amorphous indium zinc oxide with an atomic In:Zn ratio of 2:1, O atom (bonded to 2 In and 2 Zn; 3.09 Å from the defect) at interstitial H (charge -1; as a hydroxyl; nearest metals In at 2.4 Å, In at 2.5 Å, Zn at 2.6 Å, In at 2.7 Å and In at 2.8 Å) by HSE06 on r²SCAN geometries (remark: such values missed their lab check; a learned potential made the glass; it may ionize in a larger cell; metals trap two of the electrons, and in HSE06 such forms are almost never as stable as charge +1; includes a lasting rearrangement of the glass) → oxygen-17 quadrupolar coupling C_Q -3.44 MHz
amorphous indium gallium oxide with an atomic In:Ga ratio of 2:1, O atom (bonded to 4 In; 3.27 Å from the defect) at two interstitial H from a split H2 (charge 0; as one H on metal and a hydroxyl; the metals nearest to either H are In at 1.8 Å, Ga at 2.6 Å, In at 2.7 Å, In at 2.7 Å and In at 2.8 Å) by LAK on r²SCAN geometries (remark: such values missed their lab check; a learned potential made the glass) → oxygen-17 quadrupolar coupling C_Q 2.85 MHz
amorphous In-Ga-Zn oxide (In:Ga:Zn = 2:3:1), O atom (neighbours Zn at 1.96 Å (which has 4 O), In at 2.11 Å (5 O), In at 2.23 Å (6 O), In at 2.46 Å (5 O); 2.14 Å from the defect) at an O vacancy (charge +2; the missing O was bonded to 2 In and 1 Ga; nearest metals In at 1.7 Å, Ga at 2.1 Å, In at 2.5 Å, Ga at 2.8 Å and Zn at 3.0 Å) by LAK on r²SCAN geometries (remark: such values missed their lab check; a learned potential made the glass; includes a lasting rearrangement of the glass; the sign means little, as η is near 1) → oxygen-17 quadrupolar coupling C_Q -1.36 MHz, EFG asymmetry parameter η 0.98
amorphous In-Ga oxide (In:Ga = 1:1), O atom (bonded to 1 In and 2 Ga at 1.85 to 2.11 Å), defect-free, quenched sample 8 by HSE06 on r²SCAN geometries (remark: such values missed their lab check; a learned potential made the glass) → oxygen-17 quadrupolar coupling C_Q 6.42 MHz